r2SCAN+rVV10 run on amorphous HfO2 with 6.7 OH/nm², reaction O-[C5H13O2Si]* + Hf(NEtMe)4 → O-Hf(NEtMe)3* + [C5H13O2Si]NEtMe* (Hf(NEtMe)4 = tetrakis(ethylmethylamido)hafnium) at a full inhibitor layer of trimethoxy(propyl)silane (bound by Si(nPr)(OMe)3 + H* → SiC5H13O2* + CH4O; 2.5 per nm²), less one molecule per cell,, 1.19 nm² cell (remark: an unconfirmed saddle; one patch of a glass that a learned potential made) finished: Bader charge of the reacting O atom at the transition state = -1.35 e, Bader charge of the reacting Si atom at the transition state = 3.12 e, Bader charge of the reacting Hf atom at the transition state = 2.48 e, Bader charge of the reacting N atom at the transition state = -1.52 e
r2SCAN+rVV10 run on amorphous Al2O3 with 7.2 OH per nm², reaction O-H* + SiH2Cl2 → O-SiH2Cl* + HCl, 1.11 nm² cell (remark: one patch of a glass that a learned potential made; other bonds change too; the saddle covers only part of the step; the slab has a lower form) finished: Bader charge of the reacting O atom at the transition state = -1.55 e, Bader charge of the reacting H atom at the transition state = 0.64 e, Bader charge of the reacting Si atom at the transition state = 2.94 e, Bader charge of the reacting Cl atom at the transition state = -0.77 e
r2SCAN+rVV10 run on amorphous SiO2 with 4.1 OH/nm², reaction O-[C3H9Si]* + HfCp2Me2 → O-Hf(C5H5)2Me* + [C3H9Si]Me (HfCp2Me2 = bis(cyclopentadienyl)dimethylhafnium) at a full inhibitor layer of (dimethylamino)trimethylsilane (bound by SiMe3(NMe2) + H* → SiC3H9* + C2H7N; 2.8 per nm²), less one molecule per cell,, 1.45 nm² cell (remark: an unconfirmed saddle; one patch of a glass that a learned potential made; the slab has a lower form) finished: Bader charge of the reacting O atom at the transition state = -1.63 e, Bader charge of the reacting Si atom at the transition state = 2.94 e, Bader charge of the reacting Hf atom at the transition state = 2.16 e, Bader charge of the reacting C atom at the transition state = -0.69 e